HSE06 predicts that a molybdenum interstitial defect in cubic strontium titanium oxide (remark: a lower state may be missing; less sure for a partly filled d or f shell; an unsure finite-size correction; the host's gap is unsure; this method missed its lab check) has a transition level above valence band (+6/+5) of 1.57 eV and a transition level below conduction band (+6/+5) of 1.76 eV.
HSE06 on r2SCAN geometries gives a Zn atom (bonded to 4 O at 1.90 to 2.19 Å) in a-InGaZnO₄ model prepared by cooling at 270 K/ps (defect-free, melt-quenched sample 5) (remark: such values missed their lab check; a learned potential made the glass) a quadrupole coupling C_Q of ⁶⁷Zn of -32.9 MHz.
r2SCAN gives Nb on Si's site in β-Si3N4 [P63/m] (net spin 2 μB at charge -1 and 1 μB at charge -2) (remark: such values missed their lab check) an emission width at 0 K (hole capture at charge -2) of 0.64 eV.
r2SCAN+rVV10 gives a vacuum-separated HfO₂ (010) slab containing 6 cation layers and constructed from the monoclinic structure (space group P21/c) (1 O_ads (peroxide)/26 Å² on each face) (remark: not checked against measurements; rough) an energy of a triplet state above the singlet of 4.7 eV.
ωB97M-V/SMD//B3LYP-D4 with 12 explicit outer waters predicts that the aqueous [VO(C₂H₅NO₂)(OH)₂(H₂O)₂]⁺ ion (octahedral, singlet, ligand bound by 1 carboxyl O, protonated at amine N; ligand, in any protonation state: glycinate) has a total intrinsic atomic orbital charge on the outer waters of 0.32 e.
rev-vdW-DF2 predicts that CH adsorbed on Rh(111) precovered with 4.0 CHC per nm² (1.01 nm² cell) (remark: the surface itself rearranges) has a shortest bond from adsorbate C to surface Rh of 1.98 Å and a C-H bond length within the adsorbate of 1.10 Å.
PBE0-D3(BJ) on r2SCAN+rVV10 geometries gives the reaction Si-O + NH3 → Si-NH2 + H-O of one molecule with one Si-O bond in a-SiOₓ (x = 1.75, Si₄₀O₇₀ model) (attack at the Si of one SiO4 unit, 1.63 Å bond picked for low final-state energy, leaving O shared by 2 Si with a bridging angle of 139°) (remark: barely checked against measurements; the glass is a bond-switching model; probably about 0.2 eV too low, to judge by coupled cluster on molecules) a transition-state energy (relative to the free gas and the empty glass) of 0.58 eV and an activation barrier (from the molecule's lowest state beside the bond) of 0.95 eV.
rev-vdW-DF2 gives Ru(C₂H₅) on Ru(101̄5) a net Bader charge on the adsorbate of -0.13 e, a work function change on adsorption (one adsorbate per 1.35 nm²) of -0.60 eV and a highest harmonic wavenumber of the adsorbate of 3045 cm-1.
r2SCAN+rVV10//rev-vdW-DF2 gives CH₂N(ads) → HCN(ads) + H(ads) on the Mo(321) surface (remark: not checked against measurements) a reaction energy (each species adsorbed separately) of -0.50 eV.
r2SCAN gives the Σ33 (714)[11-2] symmetric tilt grain boundary in CsCl-type NiAl a radius of the largest interstitial hole, to the nearest nucleus of 2.08 Å.
r2SCAN ΔSCF on r2SCAN+rVV10 geometries gives a C atom (bonded to 3 H and C; one of 2 alike) of intact adsorbed iPrOH on bare Si(100) in the p(2×2) buckled-dimer reconstruction (areal coverage of 0.85 per square nanometer) a core-level C 1s binding energy (from the vacuum level of the adsorbate-free surface, calibrated to one measured line) of 290.54 eV.
transition-state theory on rev-vdW-DF2//r2SCAN+rVV10 gives dicarbonyl(methylcyclopentadienyl)(nitrosyl)molybdenum adsorbed on a full inhibitor layer of bis(dimethylamino)dimethylsilane (bound by SiMe2(NMe2)2 → SiC4H12N* + C2H6N*; 1.3 per nm²), less one molecule per cell, on bare W(110) (1.48 nm² cell, gas at 10 Pa) (remark: not checked against measurements; with estimated vibrations) a log10 of the equilibrium fractional coverage by the intact molecule, ignoring reactions (250 °C) of 0.0.
ωB97M-V//ωB97X-D3(BJ) gives the gas-phase dissociation SnH2(py)⁻ → SnH(py)⁻ + H (py: pyridine) (remark: not checked against measurements; a ground state's spin is unsure; spin-contaminated) a dissociation energy at 0 K of 2.69 eV.
B2GP-PLYP-D3(BJ)//ωB97X-D3(BJ) gives the gas-phase dissociation nPrSH → CH3CH2CH2S + H (parent molecule: 1-propanethiol) (remark: not checked against measurements) a bond dissociation energy at 0 K of 3.56 eV.
r2SCAN+rVV10 predicts that MgO:Be (rock salt, 5 Be_Mg in 16 f.u.) (one special quasirandom structure, stress-free) (remark: not checked against measurements) has an energy relative to 0.687 rock-salt MgO + 0.313 wurtzite BeO of 331.8 meV per formula unit.
PBEsol predicts that La-substituted wurtzite AlN (8.33% cation-site substitution) ((0001) thin film under -2% biaxial strain, one quasirandom Al₄₄La₄N₄₈ supercell) (remark: not checked against measurements) has a lattice constant a of 3.123 Å and a lattice constant c of 5.147 Å.
optB88-vdW//rev-vdW-DF2 gives cyclo-BBB adsorbed on Ir(211) (remark: the same calculation in rev-vdW-DF2 missed its lab check; some starts fell apart, so it may be short-lived) a formation energy (against BH3(g) and H2(g)) of -3.28 eV.
rev-vdW-DF2//r2SCAN+rVV10 predicts that the removal of one surface atom as AlCl3(g) on originally adsorbate-free amorphous Al₂O₃ following oxygen-to-chlorine exchange (2.7 O removed per nm², 2 Cl added per O removed) (1.11 nm² slab cell) (remark: not checked against measurements; a rebuilt layer, which a real surface needn't reach; an upper bound; one patch of a glass that a learned potential made) has a removal energy (at the easiest site found, with any ligands taken from the surface) of 4.12 eV.
transition-state theory on optB88-vdW//r2SCAN+rVV10 predicts that the reaction [C2H3O2]* + MoCl5 → Cl* + [C2H3O2]MoCl4* at a full inhibitor layer of acetic acid (bound by AcOH + OH* → C2H3O2* + H2O; 3.9 per nm²) on amorphous Ta2O5 with 4.7 OH per nm² (1.27 nm² cell, gas at 10 Pa) (remark: not checked against measurements; from a constrained structure, not a true saddle; in the adsorbed product the ligand only bridges to the surface; one patch of a glass that a learned potential made; other bonds change too; the slab has a lower form; with estimated vibrations) has a log10 of the reverse rate constant in s⁻¹ (400 °C) of 8.0.
HSE06 predicts that Ni on Si's site in 4H-SiC [P63mc] (on the 2b site with 4 C neighbours at a mean 1.89 Å) has a distance from the Ni atom to its nearest neighbour, C (charge +1) of 1.91 Å, a displacement of the Ni atom from the lattice site (charge +1) of 0.04 Å, a distance from the Ni atom to its nearest neighbour, C (charge -2) of 2.01 Å and a displacement of the Ni atom from the lattice site (charge -2) of 0.04 Å.
r2SCAN with semicore states predicts that an In atom (bonded to 5 O at 2.04 to 2.32 Å) in amorphous In-Ga-Zn oxide (In:Ga:Zn = 2:2:1) (defect-free, quenched sample 6) (remark: such values missed their lab check, which had only other elements; a learned potential made the glass) has a quadrupole coupling C_Q of ¹¹⁵In of -171 MHz.
DD-r2SCAN predicts that an oxygen divacancy in wurtzite zinc(II) oxide (N↑ − N↓ equivalent to 0 μB at q = +2 and 1 μB at q = +1) (remark: one charge is never the lowest (negative U)) has a transition level above valence band (+2/+1) of 2.55 eV and a transition level below conduction band (+2/+1) of 0.80 eV.
DD-PBE0 on HSE06 geometries gives As on Si's site next to B on Si's site in α-quartz SiO2 [P3221] (charge +1, spin 1/2, about C1 symmetry, nucleus: Si with 4 O at 1.60 to 1.65 Å, 3.32 Å from the atom with the most spin) (remark: HSE06, which gave the structure, may spread the hole too far; the isotropic part lacks core polarization) an isotropic ²⁹Si hyperfine coupling a of 13.5 MHz and an axial ²⁹Si hyperfine coupling b (A∥ = a + 2b) of -0.36 MHz.
PBE0-D3(BJ)//ωB97X-D3(BJ) gives the gas-phase dissociation BH(NHMe)2 → B(NHMe)2 + H (remark: not checked against measurements) a bond dissociation energy at 0 K of 4.39 eV.
r2SCAN+rVV10 gives trisilylamine adsorbed on a free monolayer of MoS2, with one top S in 16 missing (adsorbed without dissociation, 0.72/nm²) a shortest nonbonded distance from adsorbate Si to surface S of 3.51 Å.
scalar-relativistic r2SCAN gives the N + Se system (two neutral atoms in free space) (lowest-energy state found, ratio of the interatomic potential to the unscreened nuclear repulsion) (remark: not checked against measurements) a screening function (0.4 Å apart) of 0.111, a screening function (0.45 Å apart) of 0.0897, a screening function (0.5 Å apart) of 0.0730, a screening function (0.6 Å apart) of 0.0502, a screening function (0.7 Å apart) of 0.0355 and a screening function (0.8 Å apart) of 0.0248.
ωB97M-V//ωB97X-D3(BJ) gives an intermediate in the addition reaction VOCl₃ + BH₃ → VH(BH₂O)Cl₃ in the gas phase (singlet spin state, old bonds retained alongside the new) (remark: not checked against measurements) an enthalpy at 298 K relative to the separated reactants of -22.3 kJ/mol.
r2SCAN-D4//ωB97X-D3(BJ) predicts that gaseous Al(CF3)Cl (name: chloro(trifluoromethyl)aluminium) (remark: not checked against measurements) has a vertical ionization energy of 8.86 eV, an adiabatic ionization energy (the cation is rearranged) of 6.58 eV, a vertical electron affinity of 1.66 eV, an adiabatic electron affinity of 2.18 eV and an anion vertical detachment energy of 2.58 eV.
scalar-relativistic r2SCAN gives the Cu + Ru system (two neutral atoms in free space) (most stable electronic state found) an energy of the next electron configuration found above the lowest (2 Å apart) of 0.09 eV and an energy of the next electron configuration found above the lowest (2.2 Å apart) of 0.08 eV.
PBEsol (partly with r2SCAN force constants) + T-matrix and Boltzmann transport gives F on C's site in C [Fd-3m] (charge +2, 1 unpaired electron, no free-carrier scattering, 1e20 defects/cm³) (remark: the same calculation in r2SCAN missed its lab check on dopants that give free carriers; leaves out scattering by the defect's spin or reorientation; from a small supercell, whose images affect the defect strongly; rough, as a distortion around the defect is nearly unstable; rough, as it relaxed to another structure than r2SCAN's; that move may be an artifact of one k-point) a mean phonon-defect scattering rate from the mass change alone (4 THz) of 0.016 ns⁻¹, a mean phonon-defect scattering rate from the mass change alone (6 THz) of 0.088 ns⁻¹, a mean phonon-defect scattering rate from the mass change alone (8 THz) of 0.32 ns⁻¹, a mean phonon-defect scattering rate from the mass change alone (12 THz) of 2.6 ns⁻¹, a mean phonon-defect scattering rate from the mass change alone (16 THz) of 17 ns⁻¹ and a mean phonon-defect scattering rate from the mass change alone (24 THz) of 24 ns⁻¹.
scalar-relativistic Hartree-Fock predicts that the Cl + W system (two neutral atoms in free space) (different orbitals for different spins, lowest state found) (remark: unlike r2SCAN's) has a net number of unpaired spins (0.4 Å apart) of 3, a net number of unpaired spins (0.45 Å apart) of 3, a net number of unpaired spins (0.5 Å apart) of 3, a net number of unpaired spins (0.9 Å apart) of 3, a net number of unpaired spins (1.1 Å apart) of 3 and a net number of unpaired spins (1.3 Å apart) of 3.
LDA predicts that zb-Al₀.₆₇Sc₀.₃₃N:La with La on 8.33% of cation sites (σ = 0, single SQS configuration, Al₂₈Sc₁₆La₄N₄₈) (remark: not checked against measurements) has an energy relative to the wurtzite phase of 121.5 meV per formula unit.